## Na2Tl2P2S6 [C2/m, no. 12]
r2SCAN+rVV10 results
energy of formation: -0.74 eV/atom

## intermetallic La4Pd2Sn5 [C2/m, no. 12]
r²SCAN results
energy of formation: -0.92 eV/atom

## ZrFe3Co3Ga6 [P-1]
r²SCAN results
energy of formation: -0.28 eV/atom

## intermetallic Hf3Fe8Zn [R3m, no. 160]
r²SCAN results
energy of formation: -0.16 eV/atom

## intermetallic Co4Ir3 [I4/mmm, no. 139]
r²SCAN results
energy of formation: 0.06 eV/atom

## intermetallic SrCa8Rh2 [C2/m, no. 12]
r²SCAN results
energy of formation: -0.13 eV/atom

## intermetallic PtAu3Bi6 [P21/c, no. 14]
r2SCAN+rVV10 results
energy of formation: -0.03 eV/atom

## GeB4O7 [Pmn21, no. 31]
r²SCAN results
energy of formation: -2.31 eV/atom

## Ca2PuI6 [C2/m]
r2SCAN+rVV10 results
energy of formation: -1.68 eV/atom

## zirconium cobalt silicide Zr2CoSi [Amm2, no. 38]
r²SCAN results
energy of formation: -0.62 eV/atom

## BaSrAsCl [R3m, no. 160]
r2SCAN+rVV10 results
energy of formation: -2.00 eV/atom

## CsSrTiBr6 [P1]
r2SCAN+U+rVV10 results
energy of formation: -1.88 eV/atom

## intermetallic Fe3Co4 [Cm, no. 8]
r²SCAN results
energy of formation: -0.12 eV/atom

## Rb3WCl2F6 [P-3m1, no. 164]
r2SCAN+U results
energy of formation: -2.68 eV/atom

## intermetallic Sr2Pd4Ga3Al [P-4m2, no. 115]
r²SCAN results
energy of formation: -0.76 eV/atom

## C6H8MnO4 [C2/c, no. 15]
r2SCAN+rVV10 results
energy of formation: -0.65 eV/atom